Simulation summary

1. amorphous In-Zn oxide (In:Zn = 1:5), Zn atom (bonded to 4 O; 2.98 Å from the defect) at interstitial H (charge +1; as a hydroxyl; nearest metals Zn at 2.3 Å, Zn at 2.4 Å, Zn at 2.6 Å, Zn at 2.7 Å and Zn at 2.8 Å): HSE06 on r2SCAN geometries (remark: such values missed their lab check; a learned potential made the glass; includes a lasting rearrangement of the glass; the sign means little, as η is near 1) zinc-67 quadrupolar coupling C_Q -15.8 MHz
2. amorphous Ga-Zn-O with Ga:Zn = 1:1, Zn atom (bonded to 4 O at 1.86 to 2.00 Å), defect-free, quenched sample 4: LAK on r2SCAN geometries (remark: such values missed their lab check; a learned potential made the glass) zinc-67 quadrupolar coupling C_Q -14.0 MHz
3. amorphous In-Zn-O with In:Zn = 1:1, Zn atom (bonded to 4 O; 3.73 Å from the defect) at an O vacancy (charge 0; the missing O was bonded to 1 In and 2 Zn; nearest metals Zn at 1.4 Å, Zn at 1.7 Å, In at 1.9 Å, Zn at 3.4 Å and Zn at 3.5 Å): LAK on r2SCAN geometries (remark: such values missed their lab check; a learned potential made the glass) zinc-67 quadrupolar coupling C_Q 23.3 MHz
4. amorphous 2:1:2 indium-gallium-zinc oxide, Zn atom (bonded to 5 O; to 4 O without the defect; 3.53 Å from the defect) at an O vacancy (charge +2; the missing O was bonded to 1 In, 1 Ga and 1 Zn; nearest metals Ga at 1.9 Å, Zn at 2.0 Å, In at 2.6 Å, Ga at 3.3 Å and Ga at 3.3 Å): r²SCAN (remark: such values missed their lab check; a learned potential made the glass; includes a lasting rearrangement of the glass) zinc-67 quadrupolar coupling C_Q -10.1 MHz, EFG asymmetry parameter η 0.52
5. amorphous Ga-Zn-O with Ga:Zn = 1:2, Zn atom (bonded to 4 O; 2.86 Å from the defect) at an O vacancy (charge +2; the missing O was bonded to 1 Ga and 3 Zn; nearest metals Zn at 2.1 Å, Ga at 2.3 Å, Zn at 2.5 Å, Zn at 2.7 Å and Zn at 2.9 Å): HSE06 on r2SCAN geometries (remark: such values missed their lab check; a learned potential made the glass; includes a lasting rearrangement of the glass) zinc-67 quadrupolar coupling C_Q -20.8 MHz
6. amorphous In-Zn-O with In:Zn = 1:3, Zn atom (bonded to 4 O at 1.95 to 2.01 Å) (the lower in coupling of 2 such), defect-free, quenched sample 5: LAK on r2SCAN geometries (remark: such values missed their lab check; a learned potential made the glass) zinc-67 quadrupolar coupling C_Q 13.1 MHz
7. amorphous Ga-Zn-O with Ga:Zn = 1:5, Zn atom (bonded to 4 O; 3.82 Å from the defect) at an O vacancy holding two H (charge 0; as two H on metals; the missing O was bonded to 1 Ga and 3 Zn; nearest metals Ga at 1.8 Å, Zn at 2.0 Å, Zn at 2.7 Å, Zn at 2.8 Å and Zn at 3.1 Å): r²SCAN (remark: such values missed their lab check; a learned potential made the glass) zinc-67 quadrupolar coupling C_Q 24.8 MHz, EFG asymmetry parameter η 0.27
8. amorphous In-Zn oxide (In:Zn = 1:2), Zn atom (bonded to 4 O; 3.71 Å from the defect) at interstitial H (charge +1; as a hydroxyl; nearest metals Zn at 2.4 Å, Zn at 2.4 Å, Zn at 2.5 Å, Zn at 2.6 Å and In at 2.8 Å): r²SCAN (remark: such values missed their lab check; a learned potential made the glass) zinc-67 quadrupolar coupling C_Q -16.8 MHz, EFG asymmetry parameter η 0.79
9. amorphous 1:3:6 indium-gallium-zinc oxide, Zn atom (bonded to 4 O at 1.93 to 2.09 Å), defect-free, quenched sample 5: r2SCAN with semicore states (remark: such values missed their lab check; a learned potential made the glass) zinc-67 quadrupolar coupling C_Q 13.8 MHz
10. amorphous 3:1:1 indium-gallium-zinc oxide, Zn atom (with a share of the trapped electrons; neighbours O at 1.98, 1.99 and 2.04 Å; nearest metal In at 2.57 Å; 1.54 Å from the defect) at an O vacancy (charge 0; the missing O was bonded to 2 In and 2 Zn; nearest metals Zn at 1.5 Å, In at 1.9 Å, In at 2.3 Å, Zn at 2.3 Å and Zn at 3.5 Å): HSE06 on r2SCAN geometries (remark: such values missed their lab check; a learned potential made the glass; it may ionize in a larger cell) zinc-67 quadrupolar coupling C_Q -11.2 MHz, EFG asymmetry parameter η 0.67
11. amorphous In-Ga-Zn oxide (In:Ga:Zn = 5:1:6), Zn atom (bonded to 4 O; 3.22 Å from the defect) at an O vacancy (charge 0; the missing O was bonded to 4 Zn; nearest metals Zn at 1.5 Å, Zn at 1.6 Å, Zn at 1.7 Å, Zn at 2.9 Å and Zn at 3.2 Å): r²SCAN (remark: such values missed their lab check; a learned potential made the glass) zinc-67 quadrupolar coupling C_Q 23.5 MHz, EFG asymmetry parameter η 0.72
12. amorphous 2:1:3 indium-gallium-zinc oxide, Zn atom (bonded to 4 O; 2.91 Å from the defect) at interstitial H (charge -1; as a hydroxyl; nearest metals Zn at 2.3 Å, Zn at 2.4 Å, Ga at 2.7 Å, Zn at 2.9 Å and Ga at 3.0 Å): r²SCAN (remark: such values missed their lab check; a learned potential made the glass; it may ionize in a larger cell; metals trap two of the electrons, and in HSE06 such forms are almost never as stable as charge +1; the sign means little, as η is near 1) zinc-67 quadrupolar coupling C_Q -16.2 MHz, EFG asymmetry parameter η 0.98
13. amorphous Ga-Zn-O with Ga:Zn = 5:1, Zn atom (bonded to 4 O and 1 H; to 5 O without the defect; 1.93 Å from the defect) at an O vacancy with one H 3.9 Å away (charge -1; as H on metal; the missing O was bonded to 2 Ga and 2 Zn; the metals nearest to the vacant site are Ga at 1.4 Å, Ga at 1.7 Å, Ga at 2.1 Å, Ga at 3.0 Å and Ga at 3.6 Å): r²SCAN (remark: such values missed their lab check; a learned potential made the glass; metals trap two of the electrons) zinc-67 quadrupolar coupling C_Q -12.1 MHz, EFG asymmetry parameter η 0.79
14. amorphous 1:1:4 indium-gallium-zinc oxide, Zn atom (bonded to 5 O; 2.65 Å from the defect) at interstitial H (charge +1; as a hydroxyl; nearest metals Zn at 2.4 Å, Zn at 2.4 Å, Zn at 2.5 Å, Zn at 2.7 Å and In at 2.7 Å): LAK on r2SCAN geometries (remark: such values missed their lab check; a learned potential made the glass; the sign means little, as η is near 1) zinc-67 quadrupolar coupling C_Q 9.1 MHz
15. amorphous In-Zn oxide (In:Zn = 2:1), Zn atom (bonded to 5 O; 3.98 Å from the defect) at an O vacancy (charge +2; the missing O was bonded to 4 In; nearest metals In at 2.3 Å, In at 2.4 Å, In at 2.5 Å, In at 2.8 Å and Zn at 3.4 Å): r²SCAN (remark: such values missed their lab check; a learned potential made the glass) zinc-67 quadrupolar coupling C_Q 18.6 MHz, EFG asymmetry parameter η 0.83
16. amorphous 1:3:2 indium-gallium-zinc oxide, Zn atom (bonded to 4 O; 3.79 Å from the defect) at an O vacancy (charge 0; the missing O was bonded to 2 Ga and 1 Zn; nearest metals Ga at 1.7 Å, Ga at 1.7 Å, Zn at 2.8 Å, Ga at 3.2 Å and Ga at 3.3 Å): r²SCAN (remark: such values missed their lab check; a learned potential made the glass) zinc-67 quadrupolar coupling C_Q -35.7 MHz, EFG asymmetry parameter η 0.09